Calculated properties

## Ta$_{6}$WC$_{7}$ (C2/m), neutral V$_{C}$ defect (site 3 of 4), periodic cell with 56 atoms
HSE03 results
density of states within about 0.4 eV of the Fermi level: 0.300 states/eV per atom

## OsBiSe (P21/c), (010) surface, 9.6 Å film
DFT-HSE06 results
work function: 4.5 eV

## La$_{4}$NiGa$_{3}$ (Pmm2), neutral V$_{La}$ defect (17-fold site), periodic cell with 32 atoms
DFT-r2SCAN results
largest shift of a host atom: 0.479 Å

## La$_{3}$Pt$_{2}$In$_{3}$ (P$\bar{6}$2m), neutral V$_{La}$ defect, 24-atom host supercell, chemical potentials taken from the elemental phases
DFT-HSE06 results
remark: doubtful: it includes the strain energy of another functional's geometry
formation energy: 3.4 eV

## β-bismuth orthotantalate, Cr$_{Bi}$ defect (site 1 of 2), 1 in every 4 substituted
TASK results
remark: doubtful: differences from other cells or methods may come from unequal k-meshes, smearings or other settings
largest spin moment on one atom: 3.099 μB

## ScZrRuAg (P4mm), (110) surface, 4.5 Å film
PET-OMat-S (machine-learned potential) results
surface energy: 1.2 J/m²

## InMnVF6 (P312), neutral F interstitial, 27-atom cell
DFT-HSE06 results
remark: doubtful
computed widest gap near the Fermi level: 1.982 eV

## Ca$_{5}$Mg$_{3}$C$_{16}$ (Fmmm)
DFT (LDA) results
computed band gap: 1.8 eV